Computed values

- gaseous TeO2, name: tellurium dioxide: binary-encounter-Bethe (BEB) theory on Hartree-Fock orbitals with an ωB97M-V threshold (remark: not checked against measurements) maximum of the total ionization cross section σ_ion(E) for electron collisions 6.85 Å², electron energy at the ionization cross section maximum 82 eV
- gaseous WF3Cl2, name: dichlorotrifluorotungsten: binary-encounter-Bethe (BEB) theory on Hartree-Fock orbitals with an ωB97M-V threshold (remark: not checked against measurements; Hartree-Fock's electronic state may differ from DFT's) maximum of the total ionization cross section σ_ion(E) for electron collisions 11.7 Å², electron energy at the ionization cross section maximum 93 eV
- gaseous SnS, name: tin monosulfide: binary-encounter-Bethe (BEB) theory on Hartree-Fock orbitals with an ωB97M-V threshold maximum of the total ionization cross section σ_ion(E) for electron collisions 9.15 Å²
- gaseous Hf(OMe)4(NCMe), name: (acetonitrile)tetramethoxohafnium: binary-encounter-Bethe (BEB) theory on Hartree-Fock orbitals with an ωB97M-V threshold (remark: not checked against measurements; Hartree-Fock's electronic state may differ from DFT's) maximum of the total ionization cross section σ_ion(E) for electron collisions 27.8 Å², electron energy at the ionization cross section maximum 84 eV